Crystal; Symmetry; Case; Method; Remark; Result
barium magnesium fluoride; #63; (010) surface, film thickness 14.4 Å; DFT-LDA; -; EA 2.1 eV
Mg2Cd2Zn2Se5S; #5; -; DFT-LDA; -; E_form -0.8 eV atom⁻¹
TiRuSi; #62; (100) surface, film thickness 9.0 Å; HSE06 hybrid DFT; doubtful: it includes the strain energy of another functional's geometry; surface formation energy 3.0 J/m²
LiZnCl3; #36; substitutional gallium impurity at the zinc site, 1 out of 6; PBEsol+D3(BJ); -; "total spin moment per cell 1 μB; largest atomic spin magnetic moment 0.408 μB"
BaSrCa4P2Sb2; I4mm; -; LAK; doubtful; harmonic mean of the directional hole effective masses 1.369 m_0
AuNiSb; #216; (110) surface, film thickness 10.6 Å; HISS+SOC; -; theoretical band gap 0.0 eV
Sc4SbS3; #194; -; r2SCAN meta-GGA; -; "lattice constant a 3.771 Å; unit cell dimension c 25.16 Å"
As2SSe2; R-3m; neutral As-on-S antisite, 35-atom cell, from the pure elements; DFT-LDA; doubtful: it includes the strain energy of another functional's geometry; formation enthalpy 1.7 eV
ordered Al0.5Ga0.5O; #44; -; DFT (PBEsol); -; V/N 13 Å3/atom
Ta4Nb3C7; #166; substitutional titanium impurity at the tantalum site (site 1 of 2), 25% Ti doping; HSE12s; -; density of electronic states g(E) within roughly 0.4 eV on either side of the Fermi level 0.256 states/eV per atom
Pd9Te16N2; #160; two widely spaced dopants; N12; -; density of electronic states g(E) within roughly 0.4 eV on either side of the Fermi level 0.567 states/eV per atom
GeAs2Te4; R-3m; Ru substituting for Ge, 1 in 4; HSE06 hybrid DFT; -; "theoretical max. energy gap near E_F 0.417 eV; theoretical E_gap (HOMO-LUMO) 0.417 eV"
TiMn2Ga3; #65; -; DFT (PBEsol); -; E_form -0.3 eV atom⁻¹
ordered MoSe0.5Te1.5; #10; two-dimensional crystal, 2L; WC; -; EA 4.1 eV
phosphorus; -; two-dimensional crystal; PBEsol+D3(BJ); -; EA 4.2 eV
Mg2STe; I-42d; -; DFT (PBEsol); -; "G_H 14.46 GPa; E_Hill 39.28 GPa; C11 57.24 GPa; C12 40.78 GPa; C13 41.02 GPa; C33 56.17 GPa"
Pt4Au; #87; -; r2SCAN+SOC; -; density of electronic states g(E) within roughly 0.2 eV on either side of the Fermi level 1.188 states/eV per atom
Hg3Zn5S7Se; #156; neutral zinc-site vacancy (site 5 of 5), supercell size: 48 atoms, reference: pure elements; DFT (PBEsol); -; formation enthalpy 3.6 eV
La2Sc; #155; substitutional strontium impurity at the lanthanum site (next to 6 La and 6 Sc), 1 out of 16; DFT (PBEsol); -; density of electronic states g(E) within roughly 0.4 eV on either side of the Fermi level 1.600 states/eV per atom
Nb4W2Mo3; #164; (11-20) surface, film thickness 9.0 Å; DFT (PBEsol); -; theoretical band gap 0.0 eV
chalcopyrite-type CuPN2; -; substitutional bismuth impurity at the phosphorus site, 1 out of 8; r2SCAN meta-GGA; -; substitutional energy 5.9 eV
MgCdS2; Pna21; (100) surface, 10.6 Å film; HSE06 hybrid DFT; -; theoretical smallest valence-to-conduction band gap at the same k-point 3.315 eV
Ag2Zn2Sn; #127; -; DFT (PBEsol); -; V/N 18 Å3/atom
MgPd14In; #123; neutral oxygen interstitial, supercell size: 32 atoms, reference: pure elements; DFT (PBEsol); -; formation enthalpy 0.5 eV
Ca2Cu3; #164; (11-20) surface, film thickness 8.2 Å; HSE06 hybrid DFT; -; theoretical band gap 0.0 eV
MoPt3; #139; neutral platinum-site vacancy (site 2 of 2), 36-atom simulation cell, Pt-rich chemical potentials; SevenNet-l3i5 (machine-learned potential); -; formation enthalpy 1.6 eV
TaMoB; Cmcm; -; HSE06 hybrid DFT; doubtful: it includes the strain energy of another functional's geometry; E_form -0.7 eV atom⁻¹
SrAlSiH; -; (11-20) surface slab, thickness of about 8 Å, with substitution of the outermost H by F; DFT (PBEsol); -; theoretical smallest valence-to-conduction band gap at the same k-point 1.030 eV
Ge3As2P; #12; neutral germanium-site vacancy (next to 3 As and 1 Ge), supercell size: 36 atoms, reference: pure elements; MACE-MPA-0 (machine-learned potential); doubtful: it includes the strain energy of another functional's geometry; formation enthalpy 1.7 eV
Zn2Ge2P3As; #5; -; DFT (PBEsol); -; "ρ 4.516 g/cc; average nearest-neighbor distance 2.353 Å; lattice constant a 12.14 Å; b lattice parameter 5.477 Å; unit cell dimension c 5.497 Å; lattice angle β of the conventional cell 116.7 degrees"
MgNi4Ag4; #139; -; WC; -; "density of electronic states g(E) within roughly 0.4 eV on either side of the Fermi level 1.093 states/eV per atom; spin polarisation near the Fermi level -25.95 %; largest atomic spin magnetic moment 0.243 μB"
Ta3Nb2C2N3; P3m1; Zr substituting for Ta (site 1 of 3), 1 in 12; DFT (PBEsol); -; density of electronic states g(E) within roughly 0.4 eV on either side of the Fermi level 0.454 states/eV per atom